Computed values

crystal, case, theory, remark, result
GaSb (F-43m) with Si on 3.12% of the Ga sites (5.5×10²⁰ cm⁻³), "periodic array of neutral dopants, at the undoped r2SCAN+rVV10 lattice, no spin-orbit coupling", r2SCAN, the same calculation in HSE06 missed its lab check, calculated Δ(EC − EV) of the pristine host with the same density n of jellium-compensated electrons 0.000 eV
P-4m2 InAlP2 with 3.4×10²⁰ Be atoms/cm³ occupying 3.12% of the Al positions, "ordered alloy, periodic dopants in charge state q = 0, undoped lattice parameters from r2SCAN, w/o SOC", r2SCAN, the same calculation in HSE06 missed its lab check, "calculated hole-induced band gap change in the pristine host (jellium model, equal carrier density) 0.014 eV; optical mass m_opt with the acceptors replaced by host atoms and jellium at the same hole count 0.590 m_0; unscreened free-carrier plasma energy of the dopant-free host under p-type jellium doping to the same carrier concentration 0.892 eV"
InGaZnO4 (R3m) with W on 4% of the Zn sites (4.9×10²⁰ cm⁻³), "crystal with Ga and Zn in separate layers, periodic array of neutral dopants, at the undoped r2SCAN lattice, site symmetry 3m, no spin-orbit coupling", r2SCAN, the same calculation in HSE06 missed its lab check, calculated Δ(EC − EV) of the pristine host with the same density n of jellium-compensated electrons -0.002 eV; shift of the absorption edge to higher energy in the dopant-free host with the same number of extra electrons in jellium 1.145 eV; optical effective mass of the undoped host with the same number of electrons added in a jellium background 0.413 m_0; bare plasma energy of the jellium-doped host at the same electron density 1.81 eV
"InAlP2 (P-4m2) with Te replacing 6.25% of the P atoms, i.e. 1.4×10²¹ Te atoms per cm³", "ordered alloy, periodic dopants in charge state q = 0, undoped lattice parameters from r2SCAN, w/o SOC", HSE06 on r2SCAN geometries, this method missed its lab check, calculated Δ(EC − EV) of the pristine host with the same density n of jellium-compensated electrons -0.070 eV
GaSb (F-43m) at a substitutional Zn doping level of 2.7×10²⁰ cm⁻³ (Ga-site dopant fraction x = 1.56%), "ordered neutral dopants, r2SCAN+rVV10 lattice parameters of the pristine host, spin-orbit coupling neglected", TASK on r2SCAN geometries, the same calculation in HSE06 missed its lab check, "calculated hole-induced band gap change in the pristine host (jellium model, equal carrier density) 0.000 eV; blue shift of the absorption edge of the undoped host at the same hole concentration in jellium 0.321 eV; optical mass m_opt with the acceptors replaced by host atoms and jellium at the same hole count 0.293 m_0; unscreened free-carrier plasma energy of the dopant-free host under p-type jellium doping to the same carrier concentration 1.14 eV"